Calculated properties

## RbKHgTe in F-43m, cubic, strontium dopant on a potassium site (Sr_K), 1 in 8
r2SCAN+D3(BJ) results
remark: doubtful
total magnetic moment per cell: 0.000 Bohr magnetons
maximum atom-resolved spin moment: 0.000 Bohr magnetons

## KLiBr2 in Cmcm, orthorhombic, (010) slab, 14.5 Å film
mBEEF results
electron affinity χ: 2.27 eV

## Hf4Ru3Ir, slab cut parallel to the (100) plane, about 11 Å thick ({110} on the underlying cubic axes), with Co for the outermost Ru
GGA-PBEsol results
electron work function: 4.20 eV

## CoAg in P3m1, trigonal, (11-20) slab, 5.4 Å film
r2SCAN meta-GGA results
density of states within about 0.2 eV of the Fermi energy: 0.565 states/eV per atom
DOS spin polarization near EF: -35.98 %
maximum atom-resolved spin moment: 2.124 Bohr magnetons

## Sr2RuRhSi2 in P-4m2
r2SCAN meta-GGA results
remark: doubtful: it relaxed to a cell whose proportions differ from the given one's by over 8%
ΔEf: -0.76 eV atom⁻¹

## Ga6N3P2As in Pm, monoclinic, cadmium dopant on a gallium site (Cd_Ga) (site 4 of 6), 1 in 12
DFT-LDA results
remark: doubtful: it includes the strain energy of another functional's geometry
substitution energy: 1.66 eV

## GaB2As2Sb in Imm2, orthorhombic
GGA-PBEsol results
compression modulus: 64 GPa

## MgRuNiAl in F-43m, neutral Mg-on-Ni antisite, 32-atom cell, from the pure elements
optB86b-vdW results
remark: doubtful: it includes the strain energy of another functional's geometry
formation energy E_f: 1.07 eV

## Pd5Al2 in C2/c, monoclinic, platinum dopant on a palladium site (Pt_Pd) (12-fold site), 1 in 20
r2SCAN meta-GGA results
substitution energy: -0.20 eV

## HfMoN2 in P312, trigonal, indium dopant on a molybdenum site (In_Mo) (site 3 of 3), 1 in 9
r2SCAN meta-GGA results
lattice constant a: 5.175 Å
unit-cell parameter c: 5.751 Å
doped-site bond distance d_avg, averaged over the 6 nearest neighbours: 2.303 Å
volumetric strain based on volume per atom: 1.902 %

## CaGa2As2O7 in R32, rhombohedral
r2SCAN+D3(BJ) results
ΔEf: -2.00 eV atom⁻¹

## Zn2Ga in I4/mmm, tetragonal, neutral antisite zinc on the gallium sublattice (Zn_Ga), 27-atom cell, Ga-rich
r2SCAN meta-GGA results
formation energy E_f: -0.20 eV

## PdPtGe in P6_3mc, hexagonal
N12 results
density of states within about 0.4 eV of the Fermi energy: 0.338 states/eV per atom

## Na3BiO4 in P2/c, monoclinic, (110) slab, 8.5 Å film
GGA-PBEsol results
remark: doubtful: the cell's symmetry or starting geometry may have kept it from a lower structure
surface energy: 1.18 J/m^2

## Sc4Sb4SeS3 in I4mm
PET-OMAD-S (machine-learned potential) results
ΔEf: -1.12 eV atom⁻¹

## ScInAl6N8 in P3m1, trigonal, neutral vacancy on the nitrogen sublattice (V_N) (site 6 of 8), 64-atom cell
r2SCAN meta-GGA results
remark: doubtful
total magnetic moment per cell: 0.250 Bohr magnetons
maximum atom-resolved spin moment: 0.015 Bohr magnetons

## Fe2CoGa in P4/mmm, tetragonal, ruthenium dopant on a cobalt site (Ru_Co), 1 in 8
r2SCAN meta-GGA results
density of states within about 0.4 eV of the Fermi energy: 0.514 states/eV per atom
DOS spin polarization near EF: -34.41 %
total magnetic moment per cell: 53.6 Bohr magnetons
maximum atom-resolved spin moment: 2.786 Bohr magnetons

## VAlF5 in Immm, orthorhombic
HSE06 hybrid DFT results
computed electronic band gap: 4.35 eV

## Ta8Ni in I4/mmm, (100) surface, 9.5 Å film
r2SCAN meta-GGA results
surface energy: 2.98 J/m^2

## LuCuSrSe3 in Cmcm
GGA-PBEsol results
average volume per atom: 22.8 Å^3/atom

## CoPt2Ni2Si4 in P3m1, trigonal, (11-20) slab, 3.9 Å film
HSE06 hybrid DFT results
remark: doubtful: it includes the strain energy of another functional's geometry
surface energy: 1.49 J/m^2

## Ag2HgGeTe4 in I-4, tetragonal, cobalt dopant on a silver site (Co_Ag) (site 1 of 2), 1 in 8
GGA-PBEsol results
substitution energy: 0.69 eV

## TiWP2 in P-3m1, trigonal
r2SCAN+SOC results
density of states within about 0.4 eV of the Fermi energy: 0.428 states/eV per atom

## TaNb2Ru3GeSi2 in Amm2, orthorhombic
optB88-vdW results
density of states within about 0.4 eV of the Fermi energy: 0.694 states/eV per atom